DFT results

## Ti2VO5(OH) (space group P21/c)
r2SCAN+U results
effective density of states in the valence band at 300 K: 2.5e+20 cm⁻³
VB1–VB2 splitting in the spin channel of the VBM: 0.00 eV
splitting between the highest spin-up and highest spin-down valence states: 1.63 eV

## InGaCrF6 (space group C2)
r2SCAN+U results
effective density of states in the valence band at 300 K: 1.2e+21 cm⁻³
VB1–VB2 splitting in the spin channel of the VBM: 0.87 eV
splitting between the highest spin-up and highest spin-down valence states: 1.56 eV

## LiCm5S8 (space group I-4)
r²SCAN results
effective density of states in the valence band at 300 K: 1.2e+19 cm⁻³
VB1–VB2 splitting in the spin channel of the VBM: 0.23 eV
splitting between the highest spin-up and highest spin-down valence states: 0.18 eV

## triclinic Bi3V16O32 (space group P1, No. 1)
r2SCAN+U results
effective density of states in the valence band at 300 K: 6.2e+20 cm⁻³
VB1–VB2 splitting in the spin channel of the VBM: 0.00 eV
splitting between the highest spin-up and highest spin-down valence states: 1.63 eV

## monoclinic Tl2AlPu3O12 (space group C2/m, No. 12)
r²SCAN results
effective density of states in the valence band at 300 K: 1.6e+21 cm⁻³
VB1–VB2 splitting in the spin channel of the VBM: 0.01 eV
splitting between the highest spin-up and highest spin-down valence states: 0.46 eV

## rhombohedral Li2MoCl6 (space group R-3, No. 148)
r2SCAN+U+rVV10 results
effective density of states in the valence band at 300 K: 2.7e+20 cm⁻³
VB1–VB2 splitting in the spin channel of the VBM: 0.25 eV
splitting between the highest spin-up and highest spin-down valence states: 0.69 eV

## triclinic CsNa2TiCl6 (space group P1, No. 1)
r2SCAN+U+rVV10 results
effective density of states in the valence band at 300 K: 5.9e+20 cm⁻³
VB1–VB2 splitting in the spin channel of the VBM: 1.54 eV
splitting between the highest spin-up and highest spin-down valence states: 1.61 eV

## monoclinic CaCu3Ga2Ru2O12 (space group C2/m, No. 12)
r²SCAN results
effective density of states in the valence band at 300 K: 3.2e+19 cm⁻³
VB1–VB2 splitting in the spin channel of the VBM: 0.03 eV
splitting between the highest spin-up and highest spin-down valence states: 0.29 eV